Calculated properties

Formula & System & Theory & Remark & Result \\
\hline
(NH$_{2}$ + H)/Si(100)-(2×1) (one pair on each dimer, every NH$_{2}$ on the same side of the row) & etch step (*Si)2(*SiH)Si(NH2) + HF(g) + HF(g) → (*Si)2SiF(NH2) + *SiH2 + HF(g) (HF breaking the Si-Si dimer bond, with a second HF as the proton's relay), cell area 1.18 nm² & HSE06-D3(BJ)//r2SCAN+rVV10 & not checked against measurements & combined adsorption energy E$_{ads}$ of both molecules in the pre-reaction complex (negative if favourable) -1.55 eV; net energy change from isolated reactants to isolated products -1.32 eV; ΔE$_{rxn}$ (separated reactants → separated products, best site found) -1.38 eV; E(adsorbed products) − E(separated reactants) -1.75 eV; energy required to desorb the volatile reaction product 0.44 eV \\
Ge(111) with a monolayer of H (one on each outermost Ge atom) & etch step (*Ge)GeH3 + HF(g) + H2O(g) → *GeH + GeH3F(g) + H2O(g) (HF breaking the last Ge-Ge back bond, with H2O as the proton's relay), cell area 1.25 nm² & rev-vdW-DF2//r2SCAN+rVV10 & not checked against measurements & combined adsorption energy E$_{ads}$ of both molecules in the pre-reaction complex (negative if favourable) -0.68 eV; net energy change from isolated reactants to isolated products 0.14 eV; E(adsorbed products) − E(separated reactants) -0.32 eV; energy required to desorb both gaseous products 0.46 eV \\
α-cristobalite SiO$_{2}$(101) with a single-silanol surface concentration of 4.9 × 10¹⁴ cm⁻² & reaction O-Si(SiCl3)Cl2* + H2O + NH3 → O-Si(SiCl3)Cl(OH)* + NH3·HCl (co-reactant's ligand exchange; following O-H* + Si2Cl6 → O-Si(SiCl3)Cl2* + HCl; the grafted Si is bonded to one O of the surface; SiCl3 = trichlorosilyl), cell area 1.63 nm² & HSE06-D3(BJ)//r2SCAN+rVV10 with a ωB97M-V cluster correction & not checked against measurements & E$_{ads}$ of both molecules co-adsorbed before reaction, negative when bound -1.22 eV; ΔE$_{rxn}$ from separated reactants to products still adsorbed on the surface -2.17 eV \\
β-Si3N4(0001) with 6.0 NH2 and 6.0 NH per nm² & etch step (*N)2(*NH)Si(OCH3) + HF(g) + H2O(g) → (*N)2SiF(OCH3)···*NH2 + H2O(g) (HF adding across the Si-N back bond (to *NH), with H2O as the proton's relay), 1.50 nm² cell & rev-vdW-DF2//r2SCAN+rVV10 & not checked against measurements & combined adsorption energy E$_{ads}$ of both molecules in the pre-reaction complex (negative if favourable) -1.33 eV \\